{"compound": "GeAsSe", "system": "neutral Ge vacancy defect (site 2 of 2) in a sheet, simulation box of 24 atoms", "method": "HSE06@PBE", "ionization energy [eV]": 5.50}
{"compound": "α-cristobalite-like carbon dioxide(100)", "system": "4.0 Å thin film", "method": "DFT-r2SCAN", "surface energy [J/m²]": -0.78}